Calculated properties

PBE0-D3(BJ)//ωB97X-D3(BJ) gives the gas-phase dissociative ionization e⁻ + InMePh → InPh⁺ + CH3 + 2 e⁻ (remark: not checked against measurements) a thermodynamic threshold (T = 0 K) of 8.27 eV.
CCSD(T)//ωB97X-D3(BJ) gives the gas-phase dissociative electron attachment e⁻ + SeCl3 → SeCl2 + Cl⁻ (remark: not checked against measurements) a thermodynamic threshold (T = 0 K) of -2.57 eV.
r²SCAN-D4//ωB97X-D3(BJ) gives the gas-phase dissociative ionization e⁻ + TeOCl → TeO⁺ + Cl + 2 e⁻ (remark: not checked against measurements) a thermodynamic threshold (T = 0 K) of 12.08 eV.
CCSD(T)//ωB97X-D3(BJ) gives the gas-phase dissociative ionization e⁻ + AlMe2(OSiH3) → AlMe(OSiH3) + CH3⁺ + 2 e⁻ (remark: not checked against measurements) a thermodynamic threshold (T = 0 K) of 13.34 eV.
r²SCAN-D4//ωB97X-D3(BJ) predicts that the gas-phase dissociative electron attachment e⁻ + TiFCl2 → TiFCl + Cl⁻ (remark: not checked against measurements) has a thermodynamic threshold (T = 0 K) of 1.27 eV.
PBE0-D3(BJ)//ωB97X-D3(BJ) predicts that the gas-phase dissociative ionization e⁻ + Sn(OH)(dmap) → Sn(OH) + dmap⁺ (rearranged) + 2 e⁻ (dmap: 1-dimethylamino-2-propoxo) (remark: not checked against measurements) has a thermodynamic threshold (T = 0 K) of 8.91 eV.
r²SCAN-D4//ωB97X-D3(BJ) gives the dissociative attachment of a free electron to SiH₂Cl₂ (gas phase, products SiH₂Cl⁻ and Cl) (remark: not checked against measurements) a thermodynamic threshold (T = 0 K) of 2.92 eV.
ωB97M-V//ωB97X-D3(BJ) predicts that the gas-phase dissociative ionization e⁻ + NMe2 → MeN=CH2 + H⁺ + 2 e⁻ (parent molecule: dimethylaminyl radical) (remark: not checked against measurements) has a thermodynamic threshold (T = 0 K) of 14.91 eV.
B2GP-PLYP-D3(BJ)//ωB97X-D3(BJ) gives the gas-phase dissociative ionization e⁻ + GeMeEt → GeEt⁺ + CH3 + 2 e⁻ (remark: not checked against measurements) a thermodynamic threshold (T = 0 K) of 9.51 eV.
ωB97M-V//ωB97X-D3(BJ) gives the gas-phase dissociative ionization e⁻ + SiH2=NH → SiHNH⁺ (rearranged) + H + 2 e⁻ (parent molecule: silanimine) (remark: not checked against measurements) a thermodynamic threshold (T = 0 K) of 9.18 eV.
r²SCAN-D4//ωB97X-D3(BJ) gives the dipolar dissociation (DD) channel e⁻ + Si(OH)₂ → [OH]⁻ + [Si(OH)]⁺ + e⁻ (gas phase) (remark: not checked against measurements) a thermodynamic threshold (T = 0 K) of 10.41 eV.
CCSD(T)//ωB97X-D3(BJ) gives O⁻ formation from gas-phase MnO by electron attachment with loss of atomic Mn (remark: not checked against measurements; some of this molecule's thresholds have a large triples correction) a thermodynamic threshold (T = 0 K) of 2.31 eV.
B2GP-PLYP-D3(BJ)//ωB97X-D3(BJ) predicts that the gas-phase dissociative electron attachment e⁻ + SnCl2(OMe) → SnCl(OMe)⁻ + Cl (remark: not checked against measurements) has a thermodynamic threshold (T = 0 K) of 0.65 eV.
B2GP-PLYP-D3(BJ)//ωB97X-D3(BJ) predicts that the gas-phase dissociative ionization e⁻ + NiH(acac) → Ni(acac)⁺ + H + 2 e⁻ (acac: acetylacetonato) (remark: not checked against measurements) has a thermodynamic threshold (T = 0 K) of 9.50 eV.
B2GP-PLYP-D3(BJ)//ωB97X-D3(BJ) predicts that the gas-phase dissociative electron attachment e⁻ + Nb(NtBu)H3 → Nb(NtBu)H2 + H⁻ (remark: not checked against measurements) has a thermodynamic threshold (T = 0 K) of 2.52 eV.
PBE0-D3(BJ)//ωB97X-D3(BJ) predicts that the electron-induced dipolar dissociation of gaseous IrF₂(NH₂) into F⁻ and IrF(NH₂)⁺ (remark: not checked against measurements) has a thermodynamic threshold (T = 0 K) of 9.54 eV.
B2GP-PLYP-D3(BJ)//ωB97X-D3(BJ) predicts that the gas-phase ion-pair formation e⁻ + InMe(iPr) → InMe⁻ + iPr⁺ + e⁻ (remark: not checked against measurements) has a thermodynamic threshold (T = 0 K) of 7.90 eV.
PBE0-D3(BJ)//ωB97X-D3(BJ) predicts that the dissociative attachment of a free electron to SiHBr₃ (gas phase, products SiHBr₂⁻ and Br) (remark: not checked against measurements) has a thermodynamic threshold (T = 0 K) of 1.36 eV.
PBE0-D3(BJ)//ωB97X-D3(BJ) predicts that the gas-phase dissociative electron attachment e⁻ + Hf(MeCp)(NMe2)2 → Hf(NMe2)2 + MeCp⁻ (remark: not checked against measurements) has a thermodynamic threshold (T = 0 K) of 2.63 eV.
ωB97M-V//ωB97X-D3(BJ) predicts that the gas-phase dissociative ionization e⁻ + PMe2(NEt2) → PMe(NEt2) + CH3⁺ + 2 e⁻ (remark: not checked against measurements) has a thermodynamic threshold (T = 0 K) of 12.71 eV.
B2GP-PLYP-D3(BJ)//ωB97X-D3(BJ) gives the gas-phase dissociative ionization e⁻ + SiH2(NsBu2) → SiH(NsBu2) + H⁺ + 2 e⁻ (remark: not checked against measurements) a thermodynamic threshold (T = 0 K) of 15.69 eV.
r²SCAN-D4//ωB97X-D3(BJ) predicts that the gas-phase electron-impact dissociative ionization TiF₄(C₂H₄) + e⁻ → F⁺ + TiF₃(C₂H₄) + 2e⁻ (remark: not checked against measurements) has a thermodynamic threshold (T = 0 K) of 22.87 eV.
r²SCAN-D4//ωB97X-D3(BJ) predicts that the gas-phase dissociative ionization e⁻ + AsH2(SMe) → AsH2 + SMe⁺ + 2 e⁻ (remark: not checked against measurements) has a thermodynamic threshold (T = 0 K) of 11.44 eV.
ωB97M-V//ωB97X-D3(BJ) gives the gas-phase dissociative ionization e⁻ + SiCl2(OSiH3) → SiCl(OSiH3) + Cl⁺ + 2 e⁻ (remark: not checked against measurements) a thermodynamic threshold (T = 0 K) of 15.62 eV.
r²SCAN-D4//ωB97X-D3(BJ) predicts that ion-pair production in the gas phase (e + IrBr(CO)₃ → CO⁺ + IrBr(CO)₂⁻ + e) (remark: not checked against measurements) has a thermodynamic threshold (T = 0 K) of 13.23 eV.
ωB97M-V//ωB97X-D3(BJ) predicts that S⁻ formation from gas-phase PtS by electron attachment with loss of atomic Pt (remark: not checked against measurements; unsure, as CCSD(T) disagrees; includes a large, rough spin-orbit shift; a ground state's spin is unsure) has a thermodynamic threshold (T = 0 K) of 1.57 eV.
ωB97M-V//ωB97X-D3(BJ) predicts that the gas-phase ion-pair formation e⁻ + PhPO3H2 → Ph⁺ + PO(OH)2⁻ + e⁻ (parent molecule: phenylphosphonic acid) (remark: not checked against measurements) has a thermodynamic threshold (T = 0 K) of 10.02 eV.
ωB97M-V//ωB97X-D3(BJ) predicts that the gas-phase ion-pair formation e⁻ + S(NH2)2 → H2NS⁺ + NH2⁻ + e⁻ (remark: not checked against measurements) has a thermodynamic threshold (T = 0 K) of 10.54 eV.
ωB97M-V//ωB97X-D3(BJ) predicts that the gas-phase dissociative ionization e⁻ + HfCl2(OMe) → HfCl2 + OCH3⁺ (rearranged) + 2 e⁻ (remark: not checked against measurements) has a thermodynamic threshold (T = 0 K) of 12.25 eV.
B2GP-PLYP-D3(BJ)//ωB97X-D3(BJ) predicts that electron-attachment-induced dissociation of gaseous RhCl into Rh⁻ and a neutral chlorine atom (remark: not checked against measurements; an atom's spin-orbit lowering may be too small) has a thermodynamic threshold (T = 0 K) of 2.50 eV.
PBE0-D3(BJ)//ωB97X-D3(BJ) predicts that the electron-induced dipolar dissociation of gaseous HfF₄ into F⁻ and HfF₃⁺ (remark: not checked against measurements) has a thermodynamic threshold (T = 0 K) of 11.59 eV.
CCSD(T)//ωB97X-D3(BJ) predicts that the gas-phase DI channel e⁻ + GaH(PH₃) → 2e⁻ + Ga(PH₃)⁺ + H (remark: not checked against measurements) has a thermodynamic threshold (T = 0 K) of 8.17 eV.